First-principles data

crystal & symmetry & method & result \\
\hline
Ta$_4$Cu$_2$N (tantalum copper nitride) & Fd-3m & DFT-r2SCAN & unscreened intraband plasma energy 2.59 eV; energy of the lowest plasmon mode 20.60 eV; solar absorptance α$_s$ (opaque) 44 %; T$_{vis}$ of a 10 nm film 22 %; average interband ε₂ between 800 and 2500 nm 37 \\
Tm$_5$Si$_3$C & P6$_3$/mcm & DFT-r2SCAN & unscreened intraband plasma energy 2.17 eV; minimum unscreened plasma energy over polarizations 1.35 eV; energy of the lowest plasmon mode 15.45 eV; solar absorptance α$_s$ (opaque) 52 %; T$_{vis}$ of a 10 nm film 29 %; hyperbolic bandwidth 0.00 eV \\
Y-Mg-Ag compound YMg$_2$Ag$_3$ & P4/mmm & DFT-r2SCAN & unscreened intraband plasma energy 6.18 eV; minimum unscreened plasma energy over polarizations 5.65 eV; energy of the lowest plasmon mode 9.98 eV; plasmonic figure of merit −ε′/ε″ at 633 nm 0.99; solar absorptance α$_s$ (opaque) 26 %; T$_{vis}$ of a 10 nm film 37 % \\
ordered La$_3$SbSe$_{1.5}$S$_{0.5}$ & C2/m & r2SCAN+rVV10 & unscreened intraband plasma energy 2.97 eV; minimum unscreened plasma energy over polarizations 2.75 eV; energy of the lowest plasmon mode 1.51 eV; width of the transparency window above the plasmon 0.00 eV; solar absorptance α$_s$ (opaque) 58 %; T$_{vis}$ of a 10 nm film 58 % \\
Mg-Pd-Zn compound MgPd$_5$Zn$_6$ & Immm & DFT-r2SCAN & unscreened intraband plasma energy 6.21 eV; minimum unscreened plasma energy over polarizations 5.26 eV; energy of the lowest plasmon mode 10.82 eV; plasmonic figure of merit −ε′/ε″ at 633 nm 1.4; solar absorptance α$_s$ (opaque) 28 %; T$_{vis}$ of a 10 nm film 47 % \\
strontium monogermanide & Pnma & DFT-r2SCAN & unscreened intraband plasma energy 2.13 eV; minimum unscreened plasma energy over polarizations 1.62 eV; energy of the lowest plasmon mode 12.05 eV; solar absorptance α$_s$ (opaque) 61 %; T$_{vis}$ of a 10 nm film 24 %; hyperbolic bandwidth 0.00 eV \\
Ta-Co-Ga compound Ta$_6$CoGa$_2$ & P-62m & DFT-r2SCAN & unscreened intraband plasma energy 3.64 eV; minimum unscreened plasma energy over polarizations 2.02 eV; energy of the lowest plasmon mode 20.42 eV; solar absorptance α$_s$ (opaque) 42 %; T$_{vis}$ of a 10 nm film 20 %; hyperbolic bandwidth 0.00 eV \\
TaVB$_3$ (tantalum vanadium boride) & Cmcm & DFT-r2SCAN & unscreened intraband plasma energy 4.87 eV; minimum unscreened plasma energy over polarizations 4.35 eV; plasmonic figure of merit −ε′/ε″ at 633 nm 0.15; solar absorptance α$_s$ (opaque) 37 %; T$_{vis}$ of a 10 nm film 22 %; average interband ε₂ between 800 and 2500 nm 49 \\